Computed values

With DD-PBE0 on HSE06 geometries, we obtain for the sulfur–vacancy complex (S_N–V_N) in wurtzite GaN (charge +1, spin 1/2, about C1 symmetry, nucleus: Ga with 3 N at 1.93 to 1.95 Å, with the most spin) (remark: the isotropic part lacks core polarization) an A_iso(⁶⁹Ga) of 633 MHz and an anisotropic part (A∥ − a_iso)/2 of the ⁶⁹Ga hyperfine interaction of 34.7 MHz.